First-principles data

Within PBE, tetragonal SrGe2 [I4/mmm] is found to have a formation energy of -0.18 eV/atom. monoclinic InAlS3 [C2/m] was studied in optB88-vdW (remark: doubtful: it includes the strain energy of another functional's geometry), where its formation energy equals -1.00 eV/atom. monoclinic Ca2Ge2Se3Te3 [Cm] was studied in PBEsol, where its formation energy equals -0.66 eV/atom. In2GeSiO7 [Cm] was studied in r²SCAN (remark: doubtful: it includes the strain energy of another functional's geometry), where its formation energy equals -2.19 eV/atom. rhombohedral BaAg2Pb [R-3m] was studied in PBE (remark: doubtful: it includes the strain energy of another functional's geometry), where its formation energy equals -0.23 eV/atom. Within PBE+D3(BJ), rhombohedral Cd5S3Se2 [R3m] (remark: doubtful: it includes the strain energy of another functional's geometry) is found to have a formation energy of -0.61 eV/atom. orthorhombic In2Ga [Cmcm] was studied in PBEsol, where its formation energy equals 0.04 eV/atom. Within PBEsol, trigonal HfTiVN3 [P3m1] is found to have a formation energy of -1.66 eV/atom. rhombohedral SnPbSTe [R3m] was studied in LDA, where its formation energy equals -0.20 eV/atom. Within MS2, a sheet of WReS4 (remark: doubtful: it includes the strain energy of another functional's geometry) is found to have a formation energy of -0.54 eV/atom. rhombohedral In2AsAl2N5 [R3m] was studied in PBE+D3 (remark: doubtful: it includes the strain energy of another functional's geometry), where its formation energy equals -0.23 eV/atom. ScNaF4 [R-3m] was studied in SevenNet-0 (machine-learned potential), where its formation energy equals -3.51 eV/atom. tetragonal NiAl6 [I4/mmm] was studied in PET-OMat-S (machine-learned potential), where its formation energy equals -0.17 eV/atom. Within PET-OMat-S (machine-learned potential), cubic Cu2PdSn [Fm-3m] is found to have a formation energy of -0.15 eV/atom. trigonal Ti4Cr2CN [P-3m1] was studied in TPSS (remark: doubtful: it includes the strain energy of another functional's geometry), where its formation energy equals -0.52 eV/atom. Within PBE, orthorhombic LiFeCl4 [Cmmm] (remark: not the ground state) is found to have a formation energy of -1.06 eV/atom. monoclinic Ga2AlInAsBi3 [Cm] was studied in LDA, where its formation energy equals 0.00 eV/atom. Within PBE+U, monoclinic AgMnOF3 [P21] is found to have a formation energy of -1.93 eV/atom. hexagonal Y5AlAs6 [P-6m2] was studied in PBEsol, where its formation energy equals -1.03 eV/atom. SnGeTe2 [Cm] was studied in r²SCAN, where its formation energy equals -0.14 eV/atom. Within PBEsol, hexagonal TaSiC2 [P63mc] is found to have a formation energy of 0.09 eV/atom. FeB-type ZrSi was studied in PBE+D2, where its formation energy equals -0.95 eV/atom. As measured, ZrSi (Pnma) has a formation enthalpy of -37 kcal/mol (FeB type, 298 K). Within PBE+U, VIrO4 [I41md] is found to have a formation energy of -1.86 eV/atom. Within PBE, Li2AgF3 [C2/m] is found to have a formation energy of -2.22 eV/atom. Within vdW-DF-C09, tetragonal PtCoAl2 [P4/mmm] (remark: doubtful: it includes the strain energy of another functional's geometry) is found to have a formation energy of -0.74 eV/atom. monoclinic Rb2Co3O4 [C2/c] was studied in PBE+U, where its formation energy equals -1.35 eV/atom. Within PBE+D3(BJ), CuAu-ordered InGaSb2 (remark: doubtful: it includes the strain energy of another functional's geometry) is found to have a formation energy of -0.06 eV/atom. GeAs2S2Te2 [Imm2] was studied in LDA (remark: doubtful: it includes the strain energy of another functional's geometry), where its formation energy equals -0.03 eV/atom. Within LDA, trigonal LiCaAlF6 [P-31c] (remark: doubtful: it includes the strain energy of another functional's geometry) is found to have a formation energy of -3.78 eV/atom. Within SCAN, orthorhombic SnGe2SiO8 [Imm2] (remark: doubtful: it includes the strain energy of another functional's geometry) is found to have a formation energy of -2.08 eV/atom. AlBNSb [Cm] was studied in r²SCAN (remark: doubtful: it includes the strain energy of another functional's geometry), where its formation energy equals -0.19 eV/atom. Within PBEsol+D3(BJ), trigonal Ga4Te2SeS [P3m1] (remark: doubtful: it includes the strain energy of another functional's geometry) is found to have a formation energy of -0.42 eV/atom.